DFT results

Within r²SCAN, AgAu [#123] is found to have a volume of 17.3 Å³/atom.

Within GGA-PBE, antifluorite lithium sulfide(110) [#225] (film thickness 4.0 Å) is found to have an ionization potential of 5.21 eV.